When PdAg$_3$Au$_2$Sn$_2$ in Pm is calculated with DFT-PBE, the ⟨d$_{NN}$⟩ (Au site, 12-fold coordination) is 2.996 Å.